Calculations on AlYO3 in P3m1, no. 156 with DFT (LDA) yield an orientationally averaged effective hole mass (harmonic average) of 1.246 m0, a VRH shear modulus G of 31.21 GPa, an E_VRH of 85.88 GPa, an elastic modulus C11 of 274.1 GPa and an elastic modulus C12 of 147.9 GPa.
Calculations on PbSi4C5 in R3m, no. 160 with mBJ yield an orientationally averaged effective hole mass (harmonic average) of 0.617 m0.
With LAK, we obtain for CdMnSe2 in Cm, no. 8 (+1.6% biaxial strain in the (010) plane) (remark: doubtful) an orientationally averaged effective hole mass (harmonic average) of 0.642 m0.
Calculations on cubic BaTiO3 (-4.5% biaxial strain in the (110) plane, other dimensions held) with DFT-PBE (remark: doubtful) yield an orientationally averaged effective hole mass (harmonic average) of 1.082 m0.
Calculations on Li2NbAsO6 in R-3 (on the lattice of Li2NbSbO6) with DFT-PBE yield an orientationally averaged effective hole mass (harmonic average) of 2.633 m0.
With PW91, we obtain for cubic SrTiO3 (-2% uniaxial strain along [110]) (remark: doubtful) an orientationally averaged effective hole mass (harmonic average) of 1.183 m0.
Calculations on Sc2LuAlO6 in R3, no. 146 with DFT-PBE yield an orientationally averaged effective hole mass (harmonic average) of 1.966 m0, a VRH shear modulus G of 81.43 GPa, an E_VRH of 211.8 GPa, an elastic modulus C11 of 312.9 GPa and an elastic modulus C12 of 146.9 GPa.
Calculations on a sheet of PdTe2 with GLLB-SC (remark: doubtful) yield an orientationally averaged effective hole mass (harmonic average) of 0.299 m0.
Calculations on CaCo2Se4 in Fd-3m, no. 227 with PBEsol+U yield an orientationally averaged effective hole mass (harmonic average) of 1.335 m0.
Calculations on Rh2O3 in R-3c, no. 167 (+3% biaxial strain in the (0001) plane) with DFT-PBEsol (remark: doubtful: the gap is so narrow that the bands may be inverted) yield an orientationally averaged effective hole mass (harmonic average) of 1.907 m0.
With rev-vdW-DF2, we obtain for WMo3Te8 in P-6m2, no. 187 (remark: doubtful) an orientationally averaged effective hole mass (harmonic average) of 1.655 m0.
With PBE+D3(BJ), we obtain for MoSeTe in P-6m2 an orientationally averaged effective hole mass (harmonic average) of 0.783 m0.